zinc-blende MgSe (F-43m) by HSE -> theoretical band gap 3.7 eV [experiment: band gap 4.05 eV (zinc blende, 300 K)]
brownmillerite GaScSr₂O₅ by HSE -> theoretical band gap 4.5 eV